Computed values

Crystal	Symmetry	System	lab value	Functional	Remark	Computed minimum vertical band gap [eV]
Ag2MgGeSe3Te	Cm	-	-	HSE06 hybrid DFT	-	0.947
C6BrI2N3O6	C2	-	-	HISS+SOC	-	3.417
C₁₀H₂Cl₂O₂S₂	P2₁/c, no. 14	under an applied pressure of 4 GPa	-	HSE06+D3(BJ)	-	1.055
GaAl5P4As2	Cm	-2% biaxial strain in the (001) plane	-	HSE06@PBE	-	2.359
Cs₂PbHgCl₆ (cesium lead mercury chloride)	Fm3̄m, no. 225	uniaxially strained by -2.4% along [111]	-	GGA-PBEsol	-	2.156
MoF₆ (molybdenum fluoride)	Pnma, no. 62	uniaxially strained by +1.5% along [001], zero transverse strain	-	evGW0@r²SCAN	-	8.233
Mg₃MoN₄ (magnesium molybdenum nitride)	Pmn2₁, no. 31	-	-	HSE06 hybrid DFT	-	4.414
TeSe	P1, no. 1	-	Se0.5Te0.5 (alloy, P3121): optical gap = 0.75 eV (approximate, nominal composition, optical absorption)	HSE06+D3	doubtful: the step to a band edge, which was taken from another method's bands, may not hold here	1.556
BaSr₃O₈ (barium strontium oxide)	Fmmm, no. 69	-	-	evGW0@PBEsol	-	5.203
antiperovskite Sr₃GeO	Pnma, no. 62	biaxially strained by +1.5% in the (001) plane, cell otherwise fixed	-	HSE06 hybrid DFT	-	0.907
cubic NaTaO3	Pm-3m	-	NaTaO3 (perovskite, Pnma): band gap = 4.0 eV (powder, solid-state synthesis at 850 °C)	DD-r²SCANH	-	5.068
Hf₂ZrSnS₈ (hafnium zirconium tin sulfide)	P1, no. 1	under an applied pressure of 1 GPa	-	evGW@r²SCAN	-	1.890